When the reaction SiH3CH3(g) → SiH2CH3* + H* (dissociative adsorption) at facing atoms of two dimer rows (bare Si and bare Si) on clean Si(001) 2×1 (2.36 nm² cell) is calculated with r²SCAN+rVV10 (remark: not checked against measurements), the binding energy before reaction (negative if bound) is -0.61 eV.

When the elementary step CH<sub>3</sub>CH<sub>2</sub>CH<sub>3</sub>* → CH<sub>3</sub>CH<sub>2</sub>CH<sub>2</sub>* + H* at the Hf/N-terminated (100) surface of HfN is calculated with harmonic transition-state theory on optB88-vdW//rev-vdW-DF2 (remark: the same calculation in rev-vdW-DF2 missed its lab check on barriers; the program warned about an electronic state), the log10(k<sub>1</sub>/s⁻¹), forward step, T = 200 °C is 0.2, the log10(k<sub>1</sub>/s⁻¹), forward step, T = 300 °C is 2.2, the log10(k<sub>1</sub>/s⁻¹), forward step, T = 400 °C is 3.7, the log₁₀(k_−1/s⁻¹), reverse step, per site with θ = 1 for each reacting adsorbate, T = 300 °C is -0.9 and the log10 of the reactive uptake coefficient per gas-surface collision at T = 300 °C is -9.4.

When polar orthorhombic (Pca21) HfO2 with Ca on 6.25% of the cation sites and compensating vacancies on 3.12% of the O sites ((111) film at -2% biaxial strain, one quasi-random Hf30Ca2O62 cell, single domain, axis 1 the long one and 3 along the polarization as counted from fluorite) is calculated with GGA-PBEsol (remark: not checked against measurements), the second-order elastic constant C44 is 86 GPa, the second-order elastic constant C55 is 81 GPa and the second-order elastic constant C66 is 114 GPa.

We ran ωB97M-V//ωB97X-D3(BJ) on the gas-phase silylation WH2Cp2 + SiH4 → WH(SiH3)Cp2 + H2 and found that its transmission coefficient κ (Eckart tunneling, highest TS, 100 °C) is 2.3, its transmission coefficient κ (Eckart tunneling, highest TS, 200 °C) is 1.6, its transmission coefficient κ (Eckart tunneling, highest TS, 300 °C) is 1.4 and its transmission coefficient κ (Eckart tunneling, highest TS, 400 °C) is 1.3.

When an O atom (bonded to 1 In, 1 Ga and 1 Zn at 1.83 to 2.07 Å) in amorphous InGaZnO4 of low density (5.53 g/cm³) (defect-free, quenched sample 8) is calculated with r²SCAN with semicore states (remark: such values missed their lab check; a learned potential made the glass), the ¹⁷O C_Q is 5.12 MHz.

When the homogeneous gas reaction ZrF<sub>4</sub> + SiH<sub>2</sub> → Zr(SiH<sub>2</sub>F)F<sub>3</sub> (bond insertion) is calculated with ωB97X-D3(BJ), the partial charge on the product's zirconium atom (Hirshfeld scheme) is 0.89 e and the partial charge on the product's silicon atom (Hirshfeld scheme) is 0.24 e.

We ran r²SCAN on B3 V2 [Cmcm, no. 63] (remark: not checked against measurements) and found that its Sharvin conductance per unit area through the (001) plane is 0.859 ×10¹⁵ S/m², its Sharvin conductance per unit area through the (100) plane is 0.749 ×10¹⁵ S/m², its Sharvin conductance per unit area through the (010) plane is 0.612 ×10¹⁵ S/m², its Sharvin conductance per unit area through the (110) plane is 0.746 ×10¹⁵ S/m², its Sharvin conductance per unit area through the (101) plane is 0.768 ×10¹⁵ S/m² and its Sharvin conductance per unit area through the (011) plane is 0.855 ×10¹⁵ S/m².

We ran rev-vdW-DF2//r²SCAN+rVV10 on the reaction N-H* + HfCl4 → N-HfCl3* + HCl at a full inhibitor layer of butyltrihydroxysilane (bound by Si(nBu)(OH)3 + NH2* → SiC4H11O3* + NH3; 3.4 per nm²) on a-Si<sub>3</sub>N<sub>4</sub> with an areal density of 4.3 per nm² for NH<sub>2</sub> and 4.3 per nm² for NH (1.16 nm² cell) (remark: not checked against measurements; its edge-sharing tetrahedra may be unusually reactive; one patch of a glass that a learned potential made; the slab has a lower form) and found that its ΔE<sub>r</sub> for forming the adsorbed products from the non-interacting reactants is 1.19 eV.